First-principles data

OFR2 run on C40 vanadium disilicide (P6_222), under uniaxial strain of +2.4% in the [11-20] direction finished: density of states N(E) averaged over approximately EF ± 0.2 eV = 0.550 states/eV per atom, energy relative to the unstrained structure = 7.498 meV/atom, axial stress under uniaxial loading (tensile positive) = 8.218 GPa